{"formula": "gallium mononitride", "sg": "P6_3mc", "case": "cleavage through a sheet of interstitial H in the (10-10) plane, wurtzite-type, 1 H per planar primitive cell (6.04 at./nm²), electrically neutral cell, fracture through the 1.84 Å gap between atomic planes, Ga and N in the outermost layer of each face", "xc": "PBEsol on rescaled r²SCAN geometries", "remark": "not checked against measurements; the guests shear the closed cell, which makes the changes in the works too low", "change in the relaxed work of separation per H atom (its segregation energy from the crystal to the new surface, negative if it embrittles) [eV]": -2.72, "relative change in the relaxed work of separation (from the pure crystal's) [%]": -74.3, "relaxed work of separation (both faces together) [J/m²]": 0.912}